First-principles data

We ran PBE+U on tetragonal TaNiAgO₄ [P4₃22, tetragonal] and found that its magnetic moment is 0.0 μB/atom.